Calculated properties

compound	symmetry	functional	result	expt.
LiZnVO4	Cmcm	r2SCAN meta-GGA	density 4.15 g/cm³; energy above competing phases 23 meV/atom; cohesive energy 5.03 eV/atom	LiZnVO4 (spinel, Fd-3m): density 4.34 g/cm³ (high-pressure spinel form, X-ray density)
HgNbO3	C2/m	r2SCAN+D4	density 6.57 g/cm³; energy above competing phases 51 meV/atom	-
SrGe2Se3	P-3m1	r2SCAN+rVV10	density 5.22 g/cm³; energy above competing phases 155 meV/atom; cohesive energy 3.85 eV/atom	-
LiYRh4H	F-43m	DFT (PBEsol)	density 8.10 g/cm³; states at Fermi level 0.76 per eV per atom	-
La2TbS4	I-42d	r2SCAN meta-GGA	density 5.86 g/cm³; energy above competing phases 87 meV/atom; states at Fermi level 0.83 per eV per atom	-
Nd2InGe2	P4/mbm	r2SCAN meta-GGA	density 7.36 g/cm³; energy above competing phases -26 meV/atom; states at Fermi level 0.41 per eV per atom	-
RbLi2P	Pmmn	r2SCAN meta-GGA	density 2.31 g/cm³; energy above competing phases -13 meV/atom; cohesive energy 2.47 eV/atom	-
LaAuSb2	P4/nmm	r2SCAN meta-GGA	density 9.05 g/cm³; states at Fermi level 0.21 per eV per atom	-